Relaxed structures from a DFT study of N on O's site in SnO2 (P42/mnm)

They can include metastable forms and reference structures, such as a clean host or a free molecule. Learned potentials proposed many of the starting structures, and made any amorphous part.

A periodic cell (NO79Sn40, charge -1), relaxed in HSE06:
120
Lattice="9.5191 -4.7596 -6.4013 -4.7596 -9.5191 6.4013 -9.5191 4.7596 -6.4013" pbc="T T T"
O 0.923 -0.926 -11.203
O 1.468 -3.305 -9.602
O -1.451 -1.46 -9.597
O -3.309 1.452 -9.593
O -3.84 -5.68 -8.002
O -0.905 -3.846 -8.002
O 3.847 -3.829 -8.002
Sn -2.373 -2.392 -8.002
Sn 2.383 -2.382 -8.002
O -3.836 -0.933 -8.002
O 0.924 -0.927 -8.002
O -5.683 0.92 -8.002
O -3.31 -8.053 -6.4
O -1.462 -6.215 -6.4
O 3.27 -6.17 -6.37
Sn -4.762 -4.76 -6.394
Sn 0.021 -4.778 -6.405
Sn 4.751 -4.766 -6.398
O -3.292 -3.307 -6.404
O 1.468 -3.305 -6.402
O 6.214 -3.308 -6.404
O -6.22 -1.451 -6.409
O -1.451 -1.46 -6.406
Sn -4.756 -0.003 -6.404
O -8.058 1.463 -6.404
O -3.309 1.452 -6.41
O -5.687 -8.613 -4.805
O -0.943 -8.603 -4.797
O 3.829 -8.588 -4.775
Sn -7.147 -7.151 -4.801
Sn -2.392 -7.126 -4.796
Sn 2.377 -7.137 -4.797
Sn 7.155 -7.139 -4.8
O -3.851 -5.67 -4.784
O 0.924 -5.675 -4.788
O 5.689 -5.681 -4.798
O -5.691 -3.829 -4.828
O -0.901 -3.833 -4.814
O 3.849 -3.824 -4.793
Sn -7.142 -2.377 -4.806
Sn -2.364 -2.38 -4.803
Sn 2.384 -2.379 -4.8
O -8.595 -0.915 -4.815
O -3.831 -0.921 -4.804
O 0.923 -0.926 -4.801
O -5.67 0.935 -4.809
Sn -7.135 2.381 -4.803
O -1.458 -10.977 -3.2
Sn -4.757 -9.517 -3.201
Sn -0.005 -9.514 -3.202
Sn 4.757 -9.52 -3.208
O -3.294 -8.076 -3.206
O 1.448 -8.056 -3.193
O 6.227 -8.066 -3.199
O -6.213 -6.265 -3.225
O -1.443 -6.226 -3.206
O 3.299 -6.21 -3.194
Sn -0.003 -4.754 -3.201
Sn 4.764 -4.763 -3.198
Sn -9.52 -4.747 -3.205
Sn -4.792 -4.727 -3.168
O -8.11 -3.268 -3.233
O -3.251 -3.311 -3.225
O 1.461 -3.296 -3.198
O -10.981 -1.456 -3.202
O -1.449 -1.454 -3.193
O -6.249 -1.411 -3.233
Sn -9.498 -0.018 -3.197
Sn -4.768 -0.006 -3.205
Sn 0.001 -0.002 -3.199
O -3.305 1.452 -3.199
Sn 2.377 -11.9 -1.601
O 0.916 -10.441 -1.6
O -5.682 -8.605 -1.601
O -0.928 -8.6 -1.601
O 3.837 -8.599 -1.601
Sn -7.129 -7.122 -1.601
Sn -2.381 -7.137 -1.601
Sn 2.38 -7.138 -1.601
O -8.603 -5.673 -1.601
O -3.805 -5.716 -1.6
O 0.924 -5.675 -1.601
O -10.456 -3.841 -1.601
N -5.682 -3.836 -1.601
O -0.914 -3.833 -1.601
Sn -11.902 -2.377 -1.601
Sn -7.097 -2.424 -1.601
Sn -2.397 -2.391 -1.601
Sn 2.387 -2.377 -1.601
O -8.579 -0.942 -1.6
O -3.843 -0.921 -1.601
O 0.935 -0.913 -1.6
O -1.458 -10.977 -0.001
O 3.299 -10.984 -0.002
Sn -4.757 -9.517 0
Sn -0.005 -9.514 0.001
O -3.293 -8.077 0.005
O 1.448 -8.056 -0.008
O -6.213 -6.264 0.023
O -10.975 -6.213 0
O -1.443 -6.226 0.005
Sn -0.003 -4.754 0
Sn -9.52 -4.747 0.004
Sn -4.792 -4.727 -0.033
O -8.111 -3.268 0.032
O -3.251 -3.311 0.024
O -1.449 -1.454 -0.008
Sn 0.001 -0.002 -0.002
O 0.915 -10.444 1.596
O -5.687 -8.613 1.604
O -0.943 -8.603 1.596
Sn -7.147 -7.151 1.6
Sn -2.392 -7.126 1.595
O -8.604 -5.684 1.604
O -3.851 -5.67 1.583
O -0.901 -3.833 1.613
O -1.456 -10.972 3.201
O -3.31 -8.053 3.198
O -6.221 -6.225 3.202
O -5.679 -8.594 4.801

A periodic cell (NO79Sn40, charge +5), relaxed in HSE06:
120
Lattice="9.5191 -4.7596 -6.4013 -4.7596 -9.5191 6.4013 -9.5191 4.7596 -6.4013" pbc="T T T"
O 0.956 -0.718 -11.284
O -1.406 -1.391 -9.689
O 1.467 -3.204 -9.622
O -3.336 1.359 -9.516
O 3.883 -3.851 -8.011
O -0.89 -3.823 -8.005
Sn 2.453 -2.392 -7.993
Sn -2.279 -2.307 -8.024
O -3.807 -0.958 -8.012
O 1.007 -0.926 -7.952
O -5.679 0.833 -7.976
O -3.846 -5.724 -7.927
O -1.537 -6.256 -6.402
O 3.265 -6.245 -6.39
Sn 4.719 -4.829 -6.397
Sn 0.056 -4.713 -6.399
Sn -4.575 -4.558 -6.39
O 1.523 -3.301 -6.395
O 6.252 -3.298 -6.374
O -3.164 -3.218 -6.399
O -6.159 -1.54 -6.396
O -1.39 -1.415 -6.403
Sn -4.712 -0.066 -6.398
O -3.296 1.437 -6.408
O -8.179 1.681 -6.413
O -5.884 -6.499 -6.137
N -5.081 -7.426 -5.806
O -5.628 -8.212 -5.014
O -0.968 -8.593 -4.817
O 3.789 -8.64 -4.764
Sn 2.341 -7.174 -4.793
Sn 7.039 -7.249 -4.767
O -3.782 -5.697 -4.811
O 0.868 -5.717 -4.798
O 5.677 -5.715 -4.799
O -5.724 -3.931 -4.845
O -0.895 -3.842 -4.796
O 3.927 -3.805 -4.798
Sn -7.167 -2.379 -4.813
Sn -2.28 -2.32 -4.775
Sn 2.423 -2.349 -4.809
O -3.806 -0.952 -4.794
O 0.964 -0.883 -4.792
O -8.535 -0.832 -4.828
O -5.689 0.861 -4.825
Sn -7.051 2.36 -4.815
Sn -7.561 -7.103 -4.66
Sn -2.18 -6.987 -4.652
O -6.297 -6.275 -3.256
O -3.331 -3.33 -3.269
O -10.918 -1.368 -3.298
O -3.332 1.373 -3.263
O -1.445 -10.958 -3.217
Sn 4.712 -9.553 -3.17
Sn 0.019 -9.527 -3.189
O 1.43 -8.064 -3.172
O -3.303 -8.002 -3.249
O 3.277 -6.269 -3.2
Sn 4.719 -4.857 -3.19
Sn -4.817 -4.786 -3.205
Sn -9.593 -4.664 -3.172
Sn 0.076 -4.693 -3.176
O -8.117 -3.264 -3.208
O 1.536 -3.289 -3.216
O -6.23 -1.509 -3.206
Sn -4.791 -0.082 -3.219
Sn -9.451 0.069 -3.224
Sn -4.61 -9.583 -3.112
O 6.215 -8.089 -3.124
O -1.393 -6.141 -3.077
O -1.425 -1.442 -3.134
Sn 2.25 -12.057 -1.687
Sn -11.768 -2.204 -1.742
O 1.116 -0.88 -1.733
O -5.629 -8.598 -1.644
O -0.963 -8.592 -1.639
Sn -7.136 -7.147 -1.577
Sn -2.404 -7.1 -1.569
Sn 2.362 -7.141 -1.581
O -8.616 -5.658 -1.626
O -3.893 -5.693 -1.617
O 0.985 -5.6 -1.57
O -5.729 -3.867 -1.616
O -0.906 -3.78 -1.6
Sn -2.495 -2.483 -1.642
Sn -7.168 -2.394 -1.6
Sn 2.51 -2.428 -1.627
O -8.621 -0.918 -1.603
O -3.846 -0.939 -1.596
O 0.967 -10.46 -1.549
O 3.803 -8.685 -1.542
O -10.544 -3.808 -1.543
Sn -0.004 -0.587 -0.193
O -1.41 -10.973 -0.003
Sn -4.728 -9.49 0.016
Sn -0.076 -9.431 -0.024
O -3.311 -8.028 -0.005
O 1.405 -8.027 -0.002
O -10.944 -6.216 -0.004
O -6.237 -6.235 0.005
O -1.463 -6.177 -0.008
Sn -9.496 -4.767 0.004
Sn -4.819 -4.775 0.008
Sn -0.003 -4.721 -0.003
O -3.365 -3.357 -0.001
O -8.092 -3.304 -0.002
O -1.634 -1.539 0.011
O 0.866 -10.291 1.584
O -5.672 -8.575 1.603
O -0.985 -8.556 1.605
Sn -7.155 -7.153 1.585
Sn -2.403 -7.085 1.567
O -8.593 -5.679 1.618
O -3.876 -5.67 1.626
O -0.913 -3.793 1.598
O -1.372 -10.994 3.187
Sn -4.731 -9.461 3.166
O -3.297 -7.967 3.226
O -6.222 -6.325 3.271
O -5.606 -8.682 4.923

A periodic cell (NO79Sn40, charge +4, net moment 1 μB), relaxed in HSE06:
120
Lattice="9.5191 -4.7596 -6.4013 -4.7596 -9.5191 6.4013 -9.5191 4.7596 -6.4013" pbc="T T T"
O 0.95 -0.751 -11.291
O -1.422 -1.403 -9.677
O 1.461 -3.211 -9.623
O -3.342 1.405 -9.538
O -0.911 -3.838 -8.008
O 3.86 -3.847 -8.013
Sn 2.434 -2.376 -8.002
Sn -2.308 -2.318 -8.024
O -3.813 -0.937 -8.012
O 0.983 -0.909 -7.989
O -5.685 0.865 -7.988
O -3.834 -5.737 -7.942
O -1.54 -6.275 -6.407
O 3.276 -6.235 -6.395
Sn 4.727 -4.803 -6.402
Sn 0.046 -4.716 -6.403
Sn -4.598 -4.631 -6.375
O 1.498 -3.286 -6.404
O 6.23 -3.277 -6.382
O -3.212 -3.232 -6.411
O -6.167 -1.526 -6.399
O -1.402 -1.435 -6.408
Sn -4.732 -0.041 -6.401
O -3.304 1.452 -6.408
O -8.118 1.591 -6.412
O -5.795 -6.624 -6.141
N -4.968 -7.603 -5.738
O -5.689 -8.397 -4.902
O -0.977 -8.585 -4.818
O 3.802 -8.629 -4.769
Sn 2.355 -7.161 -4.795
Sn 7.058 -7.224 -4.777
O 0.883 -5.702 -4.803
O 5.684 -5.693 -4.802
O -3.719 -5.61 -4.776
O -5.73 -3.932 -4.839
O -0.916 -3.859 -4.804
O 3.885 -3.822 -4.8
Sn -7.157 -2.381 -4.811
Sn 2.417 -2.353 -4.812
Sn -2.315 -2.339 -4.789
O -8.543 -0.853 -4.821
O -3.812 -0.935 -4.801
O 0.962 -0.888 -4.813
O -5.692 0.882 -4.82
Sn -7.078 2.377 -4.822
Sn -7.435 -7.105 -4.687
Sn -2.214 -6.986 -4.655
O -10.917 -1.381 -3.306
O -3.341 1.412 -3.253
O -1.446 -10.956 -3.22
Sn -4.656 -9.544 -3.155
Sn 0.017 -9.522 -3.192
Sn 4.721 -9.549 -3.175
O 1.438 -8.06 -3.181
O -3.301 -7.995 -3.239
O -6.268 -6.25 -3.228
O 3.295 -6.268 -3.195
Sn -4.802 -4.768 -3.195
Sn 4.727 -4.825 -3.193
Sn -9.57 -4.692 -3.183
Sn 0.067 -4.698 -3.179
O -8.106 -3.272 -3.205
O -3.341 -3.298 -3.247
O 1.502 -3.264 -3.213
O -6.223 -1.5 -3.205
O -1.42 -1.468 -3.168
Sn -4.785 -0.056 -3.218
Sn -9.458 0.066 -3.228
O 6.208 -8.082 -3.142
O -1.38 -6.162 -3.084
Sn -11.762 -2.222 -1.752
Sn 2.286 -12.027 -1.671
O 1.054 -0.855 -1.667
O 0.981 -10.444 -1.555
O -5.651 -8.593 -1.642
O -0.953 -8.599 -1.63
Sn -7.142 -7.137 -1.578
Sn -2.393 -7.106 -1.569
Sn 2.371 -7.147 -1.584
O -8.613 -5.651 -1.618
O -3.871 -5.682 -1.607
O 0.981 -5.618 -1.582
O -5.72 -3.856 -1.604
O -10.531 -3.814 -1.558
O -0.911 -3.799 -1.6
Sn -2.463 -2.454 -1.636
Sn -7.16 -2.388 -1.6
Sn 2.466 -2.404 -1.614
O -8.626 -0.92 -1.604
O -3.834 -0.918 -1.598
O 3.801 -8.709 -1.534
Sn -0.076 -0.36 -0.15
O -1.418 -10.972 -0.008
Sn -4.742 -9.497 -0.006
Sn -0.053 -9.453 -0.02
O -3.311 -8.038 -0.01
O 1.416 -8.033 -0.001
O -10.95 -6.204 -0.006
O -6.233 -6.226 0.007
O -1.452 -6.191 -0.005
Sn -9.503 -4.756 0.005
Sn -4.803 -4.768 0.009
Sn 0.009 -4.729 -0.005
O -8.091 -3.293 0
O -3.353 -3.336 -0.003
O -1.584 -1.534 0.004
O 0.895 -10.331 1.581
O -5.675 -8.583 1.589
O -0.968 -8.572 1.603
Sn -7.153 -7.148 1.587
Sn -2.399 -7.104 1.562
O -8.593 -5.666 1.612
O -3.863 -5.673 1.622
O -0.913 -3.801 1.593
Sn -4.735 -9.492 3.15
O -1.406 -10.977 3.193
O -3.294 -7.99 3.218
O -6.22 -6.298 3.251
O -5.691 -8.684 4.813

A periodic cell (NO79Sn40, charge +3, net moment 2 μB), relaxed in HSE06:
120
Lattice="9.5191 -4.7596 -6.4013 -4.7596 -9.5191 6.4013 -9.5191 4.7596 -6.4013" pbc="T T T"
O 0.945 -0.759 -11.285
O -1.421 -1.397 -9.672
O 1.451 -3.232 -9.629
O -3.36 1.405 -9.516
O 3.859 -3.854 -8.015
O -0.887 -3.807 -8.012
Sn 2.424 -2.392 -8.008
Sn -2.303 -2.322 -8.024
O -3.813 -0.943 -8.007
O 0.981 -0.919 -7.989
O -5.688 0.853 -7.985
O -3.868 -5.714 -7.942
O -1.457 -6.194 -6.405
O 3.29 -6.241 -6.393
Sn 4.73 -4.804 -6.402
Sn 0.048 -4.722 -6.403
Sn -4.608 -4.627 -6.377
O 1.508 -3.298 -6.405
O 6.212 -3.281 -6.38
O -3.212 -3.232 -6.41
O -6.179 -1.516 -6.396
O -1.407 -1.426 -6.41
Sn -4.73 -0.042 -6.398
O -3.3 1.449 -6.403
O -8.114 1.564 -6.411
O -5.858 -6.66 -6.118
N -5.064 -7.661 -5.697
O -0.939 -8.607 -4.815
O 3.811 -8.623 -4.771
O -5.762 -8.385 -4.797
Sn 2.357 -7.163 -4.795
Sn 7.086 -7.201 -4.784
O 0.918 -5.689 -4.794
O 5.695 -5.687 -4.802
O -3.752 -5.624 -4.791
O -5.735 -3.924 -4.841
O -0.892 -3.829 -4.796
O 3.891 -3.825 -4.796
Sn -7.161 -2.383 -4.809
Sn 2.414 -2.366 -4.811
Sn -2.311 -2.344 -4.791
O -8.568 -0.877 -4.813
O -3.811 -0.939 -4.801
O 0.958 -0.907 -4.826
O -5.69 0.879 -4.817
Sn -7.09 2.367 -4.819
Sn -7.476 -7.105 -4.669
Sn -2.24 -7.034 -4.729
O -1.446 -10.968 -3.218
Sn -4.656 -9.545 -3.153
Sn 0.022 -9.531 -3.195
Sn 4.728 -9.538 -3.173
O 1.445 -8.069 -3.181
O 6.214 -8.067 -3.153
O -3.305 -8.01 -3.238
O 3.301 -6.273 -3.192
O -6.291 -6.228 -3.219
Sn -4.799 -4.77 -3.199
Sn 4.727 -4.835 -3.189
Sn -9.568 -4.693 -3.179
Sn 0.051 -4.719 -3.188
O -8.092 -3.281 -3.204
O -3.332 -3.297 -3.241
O 1.505 -3.286 -3.212
O -6.212 -1.506 -3.209
O -1.423 -1.461 -3.174
O -10.957 -1.419 -3.226
Sn -4.781 -0.058 -3.218
Sn -9.489 0.032 -3.213
O -3.338 1.41 -3.248
O -1.404 -6.182 -3.136
Sn 2.289 -12.026 -1.666
Sn -11.836 -2.31 -1.658
O 1.047 -0.889 -1.697
O 0.979 -10.447 -1.551
O -5.65 -8.592 -1.637
O -0.95 -8.599 -1.637
Sn -7.131 -7.136 -1.57
Sn -2.391 -7.105 -1.588
Sn 2.365 -7.149 -1.582
O -8.602 -5.673 -1.616
O -3.868 -5.68 -1.608
O 0.964 -5.636 -1.585
O -5.706 -3.85 -1.603
O -10.483 -3.839 -1.559
O -0.915 -3.812 -1.603
Sn -7.155 -2.388 -1.6
Sn -2.439 -2.437 -1.632
Sn 2.463 -2.418 -1.618
O -8.586 -0.903 -1.61
O -3.824 -0.916 -1.596
O 3.79 -8.689 -1.534
Sn -0.018 -0.297 -0.169
O -1.421 -10.98 -0.012
Sn -4.733 -9.496 -0.011
Sn -0.068 -9.45 -0.023
O -3.301 -8.036 -0.011
O 1.41 -8.037 0
O -10.957 -6.22 -0.005
O -6.219 -6.223 0.012
O -1.456 -6.195 -0.005
Sn -9.491 -4.776 0.004
Sn -4.788 -4.76 0.009
Sn 0.004 -4.737 -0.003
O -8.074 -3.303 0
O -3.334 -3.319 -0.003
O -1.531 -1.505 0
O 0.88 -10.324 1.579
O -5.678 -8.59 1.577
O -0.965 -8.569 1.604
Sn -7.142 -7.151 1.591
Sn -2.393 -7.098 1.585
O -8.583 -5.685 1.613
O -3.856 -5.664 1.62
O -0.924 -3.821 1.598
Sn -4.734 -9.501 3.133
O -1.401 -10.99 3.188
O -3.311 -8.018 3.192
O -6.222 -6.289 3.251
O -5.691 -8.675 4.786

A periodic cell (NO79Sn40, charge +4, net moment 1 μB), relaxed in HSE06:
120
Lattice="9.5191 -4.7596 -6.4013 -4.7596 -9.5191 6.4013 -9.5191 4.7596 -6.4013" pbc="T T T"
O 1 -0.815 -11.243
O 1.465 -3.252 -9.607
O -1.414 -1.481 -9.639
O -3.341 1.43 -9.526
O -3.813 -5.587 -8.011
O -0.937 -3.849 -7.994
O 3.854 -3.846 -8.006
Sn 2.411 -2.366 -8.003
Sn -2.314 -2.321 -8.032
O -3.84 -0.95 -8.003
O 0.976 -0.885 -8.022
O -5.716 0.876 -7.988
Sn -4.731 -4.425 -6.564
O 3.254 -6.202 -6.395
Sn 4.732 -4.784 -6.402
Sn 0.027 -4.697 -6.394
O -3.192 -3.263 -6.388
O 1.483 -3.273 -6.398
O 6.267 -3.276 -6.411
O -6.158 -1.568 -6.406
O -1.412 -1.434 -6.41
Sn -4.756 -0.019 -6.406
O -3.294 1.436 -6.407
O -8.095 1.52 -6.399
O -1.554 -6.212 -6.343
O -5.712 -6.45 -6.192
O -3.758 -7.615 -6.123
N -4.465 -6.563 -5.687
O -5.791 -8.697 -4.776
O -0.872 -8.739 -4.814
O 3.801 -8.622 -4.803
Sn 7.074 -7.178 -4.787
Sn 2.354 -7.147 -4.805
O 0.856 -5.699 -4.802
O 5.672 -5.67 -4.802
O -5.617 -3.962 -4.842
O -0.922 -3.812 -4.804
O 3.875 -3.812 -4.801
Sn -7.187 -2.353 -4.811
Sn 2.419 -2.355 -4.798
Sn -2.314 -2.301 -4.783
O -8.585 -0.875 -4.816
O -3.839 -0.95 -4.804
O 0.967 -0.894 -4.783
O -5.715 0.866 -4.815
Sn -7.106 2.385 -4.811
Sn -7.247 -7.241 -4.71
Sn -2.07 -7.24 -4.702
Sn 4.743 -9.543 -3.251
O -3.295 -7.963 -3.266
O -3.327 -3.374 -3.266
O -10.931 -1.411 -3.263
O -3.333 1.4 -3.266
O -1.395 -11.006 -3.203
Sn 0.091 -9.606 -3.17
Sn -4.734 -9.519 -3.207
O 6.184 -8.053 -3.172
O 1.412 -8.049 -3.208
O -6.175 -6.261 -3.23
O 3.256 -6.219 -3.212
O -1.475 -6.134 -3.184
Sn 4.72 -4.795 -3.187
Sn -9.526 -4.747 -3.197
Sn 0.029 -4.685 -3.199
O -8.051 -3.316 -3.213
O 1.471 -3.25 -3.197
O -6.216 -1.527 -3.208
O -1.443 -1.46 -3.152
Sn -4.798 -0.044 -3.217
Sn -9.497 0.068 -3.22
Sn -4.902 -4.67 -3.083
Sn 2.315 -12.044 -1.7
O 3.724 -8.619 -1.691
Sn -11.807 -2.241 -1.686
O -5.641 -8.598 -1.613
O -0.899 -8.613 -1.633
Sn -7.114 -7.172 -1.581
Sn -2.378 -7.125 -1.59
Sn 2.305 -7.096 -1.617
O -8.55 -5.672 -1.639
O -3.871 -5.665 -1.63
O 0.907 -5.633 -1.595
O -0.945 -3.827 -1.612
Sn -2.445 -2.439 -1.618
Sn 2.402 -2.37 -1.586
Sn -7.202 -2.349 -1.586
O -8.651 -0.913 -1.6
O -3.851 -0.936 -1.606
O 1.041 -10.459 -1.542
O -10.485 -3.813 -1.544
O -5.756 -3.814 -1.528
O 0.979 -0.823 -1.532
O -1.421 -10.974 -0.005
Sn -4.715 -9.515 -0.001
Sn -0.001 -9.512 0.003
O 1.466 -8.072 0.003
O -3.285 -8.048 -0.011
O -10.915 -6.246 -0.003
O -6.201 -6.244 -0.007
O -1.454 -6.206 -0.015
Sn -9.438 -4.835 -0.023
Sn -4.775 -4.782 0.021
Sn -0.022 -4.713 0
O -8.104 -3.29 0.004
O -3.351 -3.329 -0.003
O -1.535 -1.544 -0.006
Sn -0.157 -0.142 0.023
O 0.979 -10.436 1.587
O -5.646 -8.618 1.616
O -0.914 -8.598 1.606
Sn -7.106 -7.186 1.577
Sn -2.364 -7.135 1.578
O -8.526 -5.71 1.605
O -3.836 -5.698 1.594
O -0.944 -3.822 1.597
O -1.434 -10.964 3.219
Sn -4.71 -9.514 3.219
O -3.288 -7.994 3.242
O -6.201 -6.289 3.225
O -5.68 -8.616 4.83

A periodic cell (NO79Sn40, charge +1, net moment 2 μB), relaxed in HSE06:
120
Lattice="9.5191 -4.7596 -6.4013 -4.7596 -9.5191 6.4013 -9.5191 4.7596 -6.4013" pbc="T T T"
O 0.971 -0.836 -11.248
O 1.456 -3.256 -9.613
O -1.436 -1.462 -9.61
O -3.297 1.457 -9.604
O -3.783 -5.628 -8.104
O -0.933 -3.852 -8.002
O 3.826 -3.851 -8.01
Sn -2.385 -2.392 -8.01
Sn 2.398 -2.369 -8.002
O -3.836 -0.936 -8
O 0.942 -0.913 -8.006
O -5.683 0.921 -7.999
Sn -4.797 -4.791 -6.51
O -3.627 -7.691 -6.449
O -1.383 -6.262 -6.397
O 3.266 -6.19 -6.389
Sn 4.746 -4.769 -6.402
Sn 0.027 -4.721 -6.399
O -3.291 -3.385 -6.387
O 1.47 -3.28 -6.392
O 6.209 -3.332 -6.41
O -6.185 -1.496 -6.398
O -1.46 -1.48 -6.409
Sn -4.756 -0.005 -6.404
Sn 0 -0.023 -6.4
O -3.295 1.447 -6.41
O -8.065 1.5 -6.399
N -3.779 -6.6 -5.612
O -0.884 -8.679 -4.808
O -5.697 -8.594 -4.801
O 3.813 -8.596 -4.81
Sn -7.178 -7.143 -4.818
Sn 2.37 -7.129 -4.794
Sn 7.112 -7.15 -4.789
O 0.886 -5.687 -4.777
O 5.668 -5.687 -4.8
O -5.611 -3.944 -4.822
O -0.938 -3.858 -4.794
O 3.841 -3.826 -4.795
Sn -7.135 -2.379 -4.81
Sn -2.382 -2.384 -4.809
Sn 2.413 -2.352 -4.8
O -8.566 -0.897 -4.804
O -3.838 -0.942 -4.803
O 0.934 -0.92 -4.791
O -5.69 0.907 -4.805
Sn -7.119 2.397 -4.809
Sn -2.041 -7.128 -4.636
O -10.916 -1.44 -3.251
O -1.44 -10.974 -3.205
Sn 0.05 -9.57 -3.177
Sn -4.73 -9.509 -3.207
Sn 4.737 -9.514 -3.239
O 1.437 -8.053 -3.2
O 6.197 -8.053 -3.206
O -3.233 -8.039 -3.191
O -6.164 -6.241 -3.234
O 3.291 -6.209 -3.202
Sn 4.758 -4.762 -3.198
Sn -9.524 -4.742 -3.202
Sn 0.055 -4.679 -3.173
O -3.306 -3.386 -3.229
O -8.037 -3.313 -3.202
O 1.473 -3.239 -3.189
O -6.187 -1.51 -3.208
O -1.452 -1.489 -3.194
Sn -9.497 0.049 -3.219
Sn -4.764 -0.011 -3.207
O -3.317 1.445 -3.216
O -1.426 -6.116 -3.082
Sn -4.893 -4.663 -3.075
Sn -11.821 -2.288 -1.672
Sn 2.353 -11.929 -1.619
O 0.922 -10.463 -1.583
O -5.653 -8.597 -1.608
O -0.902 -8.584 -1.608
O 3.81 -8.601 -1.644
Sn -7.122 -7.166 -1.608
Sn 2.371 -7.124 -1.604
O -8.557 -5.673 -1.631
O -3.869 -5.676 -1.604
O 0.951 -5.644 -1.585
O -10.47 -3.835 -1.569
O -0.905 -3.805 -1.583
Sn -2.409 -2.41 -1.609
Sn 2.405 -2.351 -1.583
Sn -7.176 -2.335 -1.588
O -3.859 -0.954 -1.608
O -8.596 -0.884 -1.613
Sn -2.397 -7.148 -1.546
O -5.739 -3.801 -1.513
O 0.968 -0.833 -1.544
O -1.444 -10.963 -0.004
O 3.238 -10.973 -0.036
Sn 0.004 -9.506 0.002
O -3.312 -8.07 0.022
O 1.478 -8.07 0.004
O -10.928 -6.215 0.003
O -6.214 -6.231 -0.008
O -1.459 -6.205 0.011
Sn -9.448 -4.8 -0.022
Sn -4.761 -4.778 0.031
Sn 0.007 -4.742 0.009
O -8.092 -3.273 0.006
O -3.318 -3.322 0.001
O -1.506 -1.492 0.001
Sn -0.124 -0.055 0.004
O 0.918 -10.434 1.605
O -5.676 -8.62 1.604
O -0.917 -8.586 1.601
Sn -7.124 -7.166 1.594
Sn -2.378 -7.142 1.598
O -8.56 -5.693 1.601
O -3.836 -5.692 1.601
O -0.921 -3.819 1.594
O -1.448 -10.952 3.215
Sn -4.747 -9.523 3.208
O -3.284 -8.044 3.22
O -6.217 -6.239 3.199
O -5.728 -8.64 4.794

A periodic cell (NO79Sn40, charge +2, net moment 1 μB), relaxed in HSE06:
120
Lattice="9.5191 -4.7596 -6.4013 -4.7596 -9.5191 6.4013 -9.5191 4.7596 -6.4013" pbc="T T T"
O 0.916 -0.919 -11.221
O 1.478 -3.276 -9.604
O -1.464 -1.467 -9.616
O -3.306 1.456 -9.606
O -3.834 -5.734 -7.974
O -0.921 -3.845 -8.008
O 3.84 -3.834 -8.002
Sn -2.375 -2.377 -8.003
Sn 2.399 -2.36 -8.003
O -3.837 -0.926 -8.005
O 0.925 -0.916 -8.01
O -5.677 0.924 -8
O -1.457 -6.213 -6.412
O 3.295 -6.216 -6.401
Sn -4.764 -4.753 -6.391
Sn 4.756 -4.766 -6.402
Sn 0.028 -4.733 -6.406
O -3.297 -3.31 -6.405
O 1.471 -3.282 -6.404
O 6.222 -3.316 -6.401
O -6.204 -1.471 -6.401
O -1.453 -1.464 -6.402
Sn -4.758 -0.007 -6.403
Sn -0.005 -0.006 -6.406
O -8.06 1.476 -6.402
O -3.305 1.454 -6.403
N -3.384 -8.148 -6.242
O -5.686 -8.609 -4.818
O -0.913 -8.575 -4.8
O 3.828 -8.608 -4.794
Sn 7.093 -7.185 -4.784
Sn -7.147 -7.139 -4.804
Sn 2.381 -7.139 -4.799
O -3.829 -5.69 -4.802
O 0.913 -5.684 -4.803
O 5.668 -5.699 -4.798
O -5.693 -3.85 -4.795
O -0.922 -3.849 -4.804
O 3.842 -3.833 -4.803
Sn -7.141 -2.378 -4.8
Sn -2.378 -2.382 -4.804
Sn 2.397 -2.364 -4.803
O -8.575 -0.9 -4.811
O -3.837 -0.926 -4.801
O 0.93 -0.912 -4.8
O -5.678 0.923 -4.806
Sn -7.122 2.39 -4.808
Sn -2.291 -7.052 -4.726
O -10.937 -1.414 -3.271
O -1.452 -10.96 -3.208
Sn -4.754 -9.512 -3.208
Sn 0.008 -9.514 -3.194
Sn 4.744 -9.542 -3.198
O 1.46 -8.056 -3.196
O 6.211 -8.098 -3.177
O -3.284 -8.045 -3.198
O -6.222 -6.231 -3.203
O 3.302 -6.219 -3.2
Sn -9.521 -4.755 -3.202
Sn -4.776 -4.775 -3.198
Sn 4.757 -4.76 -3.202
Sn 0.034 -4.729 -3.194
O -8.08 -3.29 -3.198
O -3.315 -3.326 -3.221
O 1.479 -3.288 -3.207
O -6.221 -1.458 -3.202
O -1.465 -1.471 -3.197
Sn -9.479 0.042 -3.216
Sn -4.763 -0.002 -3.202
O -3.309 1.456 -3.2
O -1.425 -6.182 -3.145
Sn -11.786 -2.267 -1.691
Sn 2.373 -11.904 -1.598
O 0.927 -10.439 -1.595
O -5.683 -8.601 -1.608
O -0.918 -8.591 -1.597
O 3.841 -8.617 -1.598
Sn -7.149 -7.146 -1.603
Sn -2.385 -7.143 -1.583
Sn 2.386 -7.138 -1.599
O -8.605 -5.668 -1.601
O -3.847 -5.69 -1.599
O 0.943 -5.664 -1.596
O -10.479 -3.822 -1.574
O -5.695 -3.846 -1.603
O -0.917 -3.827 -1.601
Sn -7.139 -2.377 -1.601
Sn -2.425 -2.424 -1.621
Sn 2.391 -2.374 -1.598
O -8.605 -0.92 -1.607
O -3.852 -0.938 -1.605
O 0.907 -0.937 -1.604
O -1.448 -10.963 0
O 3.314 -10.991 0.001
Sn 0.008 -9.51 0.002
O -3.309 -8.068 0
O 1.461 -8.055 0
O -10.977 -6.192 -0.002
O -6.232 -6.227 -0.001
O -1.457 -6.213 0
Sn -9.502 -4.756 0.01
Sn -4.782 -4.776 0.001
Sn 0.003 -4.752 -0.004
O -8.065 -3.294 -0.001
O -3.328 -3.335 0
O -1.538 -1.523 -0.003
Sn -0.135 -0.135 -0.023
O 0.923 -10.436 1.601
O -5.676 -8.598 1.602
O -0.924 -8.592 1.602
Sn -7.146 -7.15 1.602
Sn -2.388 -7.146 1.578
O -8.594 -5.678 1.607
O -3.848 -5.695 1.605
O -0.914 -3.823 1.593
O -1.456 -10.961 3.206
Sn -4.756 -9.518 3.199
O -3.277 -8.04 3.224
O -6.217 -6.236 3.205
O -5.701 -8.619 4.796
